Simulation summary

* PtTl2I6 (space group #128): hybrid DFT (HSE06) calculated band gap 1.4 eV
* Ag2Tl2SiS4 (space group #70): r2SCAN+rVV10 calculated band gap 1.7 eV
* EuZrB2O6 (space group #176): DFT (r2SCAN) calculated band gap 0.8 eV
* PdCo2Fe (space group #225): DFT (r2SCAN) calculated band gap 0.0 eV
* Pb2Sb2Te5 (space group #164): HSE06 with spin-orbit coupling calculated band gap 0.1 eV
* NbOsBaO6 (space group #149): hybrid DFT (HSE06) calculated band gap 2.7 eV
* silicon diarsenide (space group #111): DFT (r2SCAN) calculated band gap 0.0 eV
* thorium oxide difluoride (space group #62): DFT (r2SCAN) calculated band gap 5.5 eV
* CrFe2B2 (space group P4/mbm): DFT (PBE) calculated band gap 0.0 eV
* BeLiBO3 (space group #176): hybrid DFT (HSE06) calculated band gap 6.8 eV
* Cu2B2O5 (space group #2): DFT (r2SCAN) calculated band gap 1.3 eV
* KPdGe2 (space group R-3m): r2SCAN+rVV10 calculated band gap 0.0 eV